Crystal & Symmetry & System & Theory & Result \\
\hline
orthorhombic Cs2NaAlP2 & Ibam & - & HSE06 & theoretical minimum direct energy gap 2.51 eV \\
GdRh2Si & Pnma & - & r2SCAN & ρ 9.68 g/cm^3; E_hull (compound itself excluded from the hull) 68 meV atom⁻¹; cohesion energy 5.89 eV/atom; total DOS at the Fermi energy 0.29 per eV per atom \\
Y2CuSi3 & Pmm2 & - & r2SCAN & magnetization M 0.0 μ_B/atom \\
monoclinic LiZnBO3 & Cc & - & HSE06 & theoretical minimum direct energy gap 5.77 eV; ρ 3.50 g/cm^3; E_hull (compound itself excluded from the hull) -8 meV atom⁻¹ \\
tetragonal LiTlO2 & I41/amd & - & the RPA on the volume (on PBEsol's orbitals) & V0 (RPA) 11.93 Å^3/atom \\
spinel magnesium thioaluminate & - & - & PBE & magnetization M 0.0 μ_B/atom \\
orthorhombic Hf4CuAl2 & Cmmm & - & r2SCAN & ΔHf -0.3 eV/atom \\
orthorhombic CoGaAlO4 & Imma & double counting: following, kelvin: 600 & PBEsol+DMFT at 600 K, paramagnetic & largest long-lived local moment along one axis in paramagnetic DMFT 2.9 Bohr magnetons; maximum DMFT instantaneous local moment √⟨m_z²⟩ 2.90 Bohr magnetons \\